Calculated properties

Within r2SCAN+U and HSE06, CaLaCrTiO$_6$ in No. 7 (remark: signs depend on the cell's orientation) is found to have a piezoelectric matrix element e$_{31}$ (stress-charge form) of -0.11 C m⁻², a piezoelectric matrix element e$_{32}$ (stress-charge form) of 0.12 C m⁻², a piezoelectric matrix element e$_{33}$ (stress-charge form) of 0.09 C m⁻² and a piezoelectric matrix element e$_{35}$ (stress-charge form) of 0.00 C m⁻².
InTaO$_4$ (indium tantalum oxide) in No. 109 was studied in r2SCAN (remark: signs depend on the cell's orientation), where its piezoelectric matrix element e$_{15}$ (stress-charge form) equals 0.12 C m⁻², its piezoelectric matrix element e$_{31}$ (stress-charge form) equals -0.24 C m⁻² and its piezoelectric matrix element e$_{33}$ (stress-charge form) equals -0.53 C m⁻².
Within r2SCAN, Ca$_2$LaSbO$_6$ in No. 7 (remark: signs depend on the cell's orientation) is found to have a piezoelectric matrix element e$_{11}$ (stress-charge form) of 0.08 C m⁻², a piezoelectric matrix element e$_{12}$ (stress-charge form) of -0.33 C m⁻², a piezoelectric matrix element e$_{13}$ (stress-charge form) of -0.08 C m⁻², a piezoelectric matrix element e$_{15}$ (stress-charge form) of -0.14 C m⁻², a piezoelectric matrix element e$_{24}$ (stress-charge form) of -0.03 C m⁻² and a piezoelectric matrix element e$_{26}$ (stress-charge form) of -0.08 C m⁻².
Within r2SCAN, AlTa$_3$(PO$_4$)$_6$ in No. 146 (remark: signs depend on the cell's orientation) is found to have a piezoelectric matrix element e$_{11}$ (stress-charge form) of 0.01 C m⁻², a piezoelectric matrix element e$_{14}$ (stress-charge form) of -0.05 C m⁻², a piezoelectric matrix element e$_{15}$ (stress-charge form) of 0.06 C m⁻², a piezoelectric matrix element e$_{22}$ (stress-charge form) of 0.05 C m⁻², a piezoelectric matrix element e$_{31}$ (stress-charge form) of -0.05 C m⁻² and a piezoelectric matrix element e$_{33}$ (stress-charge form) of -0.10 C m⁻².
Gd$_4$Zr$_3$O$_{12}$ (gadolinium zirconium oxide) in No. 1 was studied in r2SCAN and HSE06 (remark: signs depend on the cell's orientation), where its piezoelectric matrix element e$_{11}$ (stress-charge form) equals -0.17 C m⁻², its piezoelectric matrix element e$_{12}$ (stress-charge form) equals -0.19 C m⁻², its piezoelectric matrix element e$_{13}$ (stress-charge form) equals -0.23 C m⁻², its piezoelectric matrix element e$_{14}$ (stress-charge form) equals 0.05 C m⁻², its piezoelectric matrix element e$_{15}$ (stress-charge form) equals 0.11 C m⁻² and its piezoelectric matrix element e$_{16}$ (stress-charge form) equals 0.10 C m⁻².
Cu$_2$MgSiSe$_4$ in No. 31 was studied in r2SCAN (remark: signs depend on the cell's orientation), where its piezoelectric matrix element e$_{15}$ (stress-charge form) equals -0.05 C m⁻², its piezoelectric matrix element e$_{24}$ (stress-charge form) equals -0.06 C m⁻², its piezoelectric matrix element e$_{31}$ (stress-charge form) equals -0.12 C m⁻², its piezoelectric matrix element e$_{32}$ (stress-charge form) equals -0.11 C m⁻² and its piezoelectric matrix element e$_{33}$ (stress-charge form) equals 0.23 C m⁻².
SbAsP2 in Cm was studied in r2SCAN+rVV10 and r2SCAN (remark: signs depend on the cell's orientation), where its piezoelectric matrix element e$_{11}$ (stress-charge form) equals 0.29 C m⁻², its piezoelectric matrix element e$_{12}$ (stress-charge form) equals -0.20 C m⁻², its piezoelectric matrix element e$_{13}$ (stress-charge form) equals 0.01 C m⁻², its piezoelectric matrix element e$_{15}$ (stress-charge form) equals 0.30 C m⁻², its piezoelectric matrix element e$_{24}$ (stress-charge form) equals -0.21 C m⁻² and its piezoelectric matrix element e$_{26}$ (stress-charge form) equals 0.05 C m⁻².
Within r2SCAN, SbB3O6 in C2 (remark: signs depend on the cell's orientation) is found to have a piezoelectric matrix element e$_{34}$ (stress-charge form) of -0.55 C m⁻² and a piezoelectric matrix element e$_{36}$ (stress-charge form) of -0.17 C m⁻².
Within r2SCAN+U and HSE06, MnSc$_2$VO$_6$ (manganese scandium vanadium oxide) in No. 1 (remark: signs depend on the cell's orientation) is found to have a piezoelectric matrix element e$_{11}$ (stress-charge form) of 0.32 C m⁻², a piezoelectric matrix element e$_{12}$ (stress-charge form) of 0.83 C m⁻², a piezoelectric matrix element e$_{13}$ (stress-charge form) of 0.45 C m⁻², a piezoelectric matrix element e$_{14}$ (stress-charge form) of 0.25 C m⁻², a piezoelectric matrix element e$_{15}$ (stress-charge form) of 0.61 C m⁻² and a piezoelectric matrix element e$_{16}$ (stress-charge form) of -0.20 C m⁻².
Within r2SCAN+U and HSE06, Sr$_2$FeAl$_3$O$_8$ (strontium iron aluminum oxide) in No. 4 (remark: signs depend on the cell's orientation) is found to have a piezoelectric matrix element e$_{34}$ (stress-charge form) of 0.02 C m⁻² and a piezoelectric matrix element e$_{36}$ (stress-charge form) of -0.11 C m⁻².
Within r2SCAN, intermetallic LaAuSn in No. 216 (remark: signs depend on the cell's orientation) is found to have a piezoelectric matrix element e$_{14}$ (stress-charge form) of 0.33 C m⁻².
Within r2SCAN, BeGeAs2 in I-42d (remark: signs depend on the cell's orientation) is found to have a piezoelectric matrix element e$_{14}$ (stress-charge form) of -0.14 C m⁻² and a piezoelectric matrix element e$_{36}$ (stress-charge form) of -0.15 C m⁻².
K2TiF6 in P63mc was studied in r2SCAN (remark: signs depend on the cell's orientation), where its piezoelectric matrix element e$_{15}$ (stress-charge form) equals 0.04 C m⁻², its piezoelectric matrix element e$_{31}$ (stress-charge form) equals 0.15 C m⁻² and its piezoelectric matrix element e$_{33}$ (stress-charge form) equals 0.25 C m⁻².
Pb5ZrTi4O15 in Cmm2 was studied in r2SCAN (remark: signs depend on the cell's orientation), where its piezoelectric matrix element e$_{15}$ (stress-charge form) equals 3.80 C m⁻², its piezoelectric matrix element e$_{24}$ (stress-charge form) equals 3.66 C m⁻², its piezoelectric matrix element e$_{31}$ (stress-charge form) equals 1.29 C m⁻², its piezoelectric matrix element e$_{32}$ (stress-charge form) equals 1.28 C m⁻² and its piezoelectric matrix element e$_{33}$ (stress-charge form) equals 3.05 C m⁻².
Within r2SCAN, La$_3$BeInS$_7$ (lanthanum beryllium indium sulfide) in No. 173 (remark: signs depend on the cell's orientation) is found to have a piezoelectric matrix element e$_{14}$ (stress-charge form) of -0.08 C m⁻², a piezoelectric matrix element e$_{15}$ (stress-charge form) of 0.18 C m⁻², a piezoelectric matrix element e$_{31}$ (stress-charge form) of -0.03 C m⁻² and a piezoelectric matrix element e$_{33}$ (stress-charge form) of -1.34 C m⁻².
Within r2SCAN+U and HSE06, AgFe(SeO$_3$)$_2$ in No. 33 (remark: signs depend on the cell's orientation) is found to have a piezoelectric matrix element e$_{15}$ (stress-charge form) of -0.04 C m⁻², a piezoelectric matrix element e$_{24}$ (stress-charge form) of -0.13 C m⁻², a piezoelectric matrix element e$_{31}$ (stress-charge form) of 0.06 C m⁻², a piezoelectric matrix element e$_{32}$ (stress-charge form) of 0.01 C m⁻² and a piezoelectric matrix element e$_{33}$ (stress-charge form) of 0.03 C m⁻².